Calculated properties

Calculations on an Os substitutional on Al in aluminium nitride (most favourable atomic arrangement for each defect charge) with HSE06 (remark: not checked against measurements) yield a charge-state transition level (+/0) referenced to the VBM of 3.20 eV, a pressure derivative of the (+1/0) level position above the valence-band maximum of 5 meV/GPa and a pressure coefficient of the energy separation from the (+1/0) level up to the CBM of 39 meV/GPa.

Calculations on a Mo substitutional on In in bixbyite indium sesquioxide (Wyckoff 24d, CN = 6 (O), d_avg = 2.19 Å) with HSE06 (remark: a lower state may be missing; less sure for a partly filled d or f shell; the host's gap may be too narrow) yield a charge-state transition level (3+/2+) referenced to the VBM of 1.61 eV, a charge-state transition level (3+/2+) under the CBM of 0.99 eV, a charge-state transition level (2+/+) referenced to the VBM of 2.27 eV and a charge-state transition level (2+/+) under the CBM of 0.34 eV.

Calculations on the vacancy–H complex (V_Si–H_i) in elemental silicon (total spin moment of 0 μB in the +1 charge state and 1 μB in the 0 charge state) with r2SCAN (remark: this method missed its lab check) yield a charge-state transition level (+/0) referenced to the VBM of 0.05 eV and a charge-state transition level (+/0) under the CBM of 0.72 eV.

With DD-RSH-CAM + a hydrogenic model with r²SCAN's band mass, we obtain for interstitial Li in t-tellurium (remark: an unsure finite-size correction; a lower state may be missing; spin-orbit coupling matters here, and is left out; this method missed its lab check) a charge-state transition level (+/0) referenced to the VBM of 0.44 eV and a charge-state transition level (+/0) under the CBM of 0.00 eV.

Calculations on interstitial F in gallium(III) nitride (most favourable atomic arrangement for each defect charge) with r2SCAN (remark: not checked against measurements) yield a charge-state transition level (+/−) referenced to the VBM of 0.10 eV, a pressure derivative of the (+1/-1) level position above the valence-band maximum of -11 meV/GPa and a pressure coefficient of the energy separation from the (+1/-1) level up to the CBM of 46 meV/GPa.

With rev-vdW-DF2, we obtain for a vacancy of S beside a vacancy of S in the same plane in free-standing monolayer SnS (puckered) (remark: one charge is never the lowest in HSE06 (negative U); an unsure charge correction; such values missed their lab check) a charge-state transition level (2+/+) referenced to the VBM of 0.44 eV, a charge-state transition level (2+/+) under the CBM of 1.07 eV and an absolute (+2/+1) transition level (vacuum level = 0) of -4.35 eV.

With r²SCAN+rVV10 on r²SCAN geometries, we obtain for atomic Ru incorporated interstitially in a-C:H ([H] = 36 at.%) (most stable site in each amorphous cell, cell-averaged) (remark: not checked against measurements; the glass is a bond-switching model) a charge-state transition level (+/0) referenced to the VBM of 0.61 eV and a charge-state transition level (0/−) referenced to the VBM of 1.97 eV.

With rev-vdW-DF2, we obtain for Ru_Mo point defect in suspended monolayer 2H-MoTe2 (remark: such values missed their lab check) a charge-state transition level (2+/+) referenced to the VBM of -0.27 eV, a charge-state transition level (2+/+) under the CBM of 1.37 eV, an absolute (+2/+1) transition level (vacuum level = 0) of -5.35 eV, a charge-state transition level (+/0) referenced to the VBM of 0.29 eV, a charge-state transition level (+/0) under the CBM of 0.82 eV and an absolute (+1/0) transition level (vacuum level = 0) of -4.79 eV.